DFT results

DFT (r2SCAN) run on amorphous InGaZnO4 (cooled at 3 K/ps), O atom (bonded to 1 In and 2 Ga; 3.72 Å from the defect) at interstitial H (charge -1; as a hydroxyl; nearest metals In at 2.5 Å, Zn at 2.6 Å, In at 2.6 Å, Ga at 2.8 Å and Zn at 2.8 Å) (remark: such values missed their lab check; a learned potential made the glass; it may ionize in a larger cell; metals trap two of the electrons, and in HSE06 such forms are almost never as stable as charge +1) finished: oxygen-17 quadrupolar coupling C_Q = 4.27 MHz, asymmetry parameter η of the electric field gradient tensor = 0.56
DFT (r2SCAN) run on amorphous In-Zn mixed oxide with a molar In-to-Zn ratio of 5:1, O atom (bonded to 3 In and 1 Zn; 3.04 Å from the defect) at an O vacancy (charge +2; the missing O was bonded to 1 In and 2 Zn; nearest metals In at 2.4 Å, Zn at 2.4 Å, Zn at 2.7 Å, In at 3.6 Å and In at 3.7 Å) (remark: such values missed their lab check; a learned potential made the glass) finished: oxygen-17 quadrupolar coupling C_Q = -1.93 MHz, asymmetry parameter η of the electric field gradient tensor = 0.64
LAK on r²SCAN geometries run on amorphous In-Ga-Zn-O (In:Ga:Zn = 4:1:1), O atom (bonded to 1 In, 1 Ga and 1 Zn at 1.89 to 2.09 Å), quenched structure 1, no defects (remark: such values missed their lab check; a learned potential made the glass) finished: oxygen-17 quadrupolar coupling C_Q = 4.20 MHz
LAK on r²SCAN geometries run on amorphous In-Ga-Zn-O (In:Ga:Zn = 4:2:3), O atom (bonded to 1 In and 2 Ga at 1.81 to 2.10 Å), quenched structure 6, no defects (remark: such values missed their lab check; a learned potential made the glass) finished: oxygen-17 quadrupolar coupling C_Q = 4.74 MHz